Computed values

Formula  Symmetry  Case  Functional  Result  experiment
BaMgAgGe2  I-4m2  -  DFT-r2SCAN  density of electronic states g(E) within roughly 0.4 eV on either side of the Fermi level 0.272 states/eV per atom  -
tungsten diarsenide  C2/m  bismuth on the arsenic site (Bi<sub>As</sub>) (8-fold site), on 1 of 24 sublattice sites  r2SCAN-L  density of electronic states g(E) within roughly 0.4 eV on either side of the Fermi level 0.419 states/eV per atom  -
SnAg<sub>5</sub>Mg<sub>6</sub>  C2/m  -  DFT (LDA)  density of electronic states g(E) within roughly 0.4 eV on either side of the Fermi level 0.281 states/eV per atom  -
Sn<sub>3</sub>CoMn<sub>2</sub>  Cmmm  germanium on the tin site (Ge<sub>Sn</sub>) (site 2 of 2), on 1 of 18 sublattice sites  DFT-PBEsol  density of electronic states g(E) within roughly 0.4 eV on either side of the Fermi level 0.749 states/eV per atom; spin polarization near the Fermi level -43.04 %; M<sub>tot</sub> per cell 28.89 Bohr magnetons; largest local spin magnetic moment μ<sub>spin</sub> 2.215 Bohr magnetons  -
Nb<sub>3</sub>S<sub>4</sub>  P6<sub>3</sub>/m  bromine on the sulfur site (Br<sub>S</sub>) (6-fold site), doped with 12.5% bromine  DFT-r2SCAN  density of electronic states g(E) within roughly 0.4 eV on either side of the Fermi level 0.328 states/eV per atom  -
Ti3C2Si  P63/mmc  Zr substituting for Ti (3-fold site), 1 in 24  DFT-HSE06  density of electronic states g(E) within roughly 0.4 eV on either side of the Fermi level 0.256 states/eV per atom  -
awaruite (FeNi<sub>3</sub>)  -  -  OFR2  density of electronic states g(E) within roughly 0.4 eV on either side of the Fermi level 0.779 states/eV per atom; spin polarization near the Fermi level -60.79 %; largest local spin magnetic moment μ<sub>spin</sub> 2.922 Bohr magnetons  ordered moment = 3.1 μB (single crystal, for Fe, 300 K, atomically ordered, neutron scattering)
Pt<sub>3</sub>Zr<sub>2</sub>S<sub>5</sub>Se<sub>5</sub>  P3m1  neutral vacancy on the zirconium sublattice (V<sub>Zr</sub>) (next to 6 S), 45 atoms per supercell  rVV10  density of electronic states g(E) within roughly 0.4 eV on either side of the Fermi level 0.353 states/eV per atom  -
YNi3  C2/m  Lu substituting for Y (16-fold site), 1 in 9  DFT-PBEsol  density of electronic states g(E) within roughly 0.4 eV on either side of the Fermi level 0.994 states/eV per atom; spin polarization near the Fermi level -6.41 %; largest local spin magnetic moment μ<sub>spin</sub> 0.091 Bohr magnetons  -
LaYAl2  P4/mmm  Ge substituting for Al, 1 in 16  DFT-r2SCAN  density of electronic states g(E) within roughly 0.4 eV on either side of the Fermi level 0.464 states/eV per atom  -
Zn<sub>2</sub>Ru<sub>2</sub>YC  P4/mmm  -  vdW-DF3-opt1  density of electronic states g(E) within roughly 0.4 eV on either side of the Fermi level 0.476 states/eV per atom  -
Cr<sub>5</sub>B<sub>2</sub>Ge  I4/mcm  -  DFT-r2SCAN  density of electronic states g(E) within roughly 0.4 eV on either side of the Fermi level 0.960 states/eV per atom  -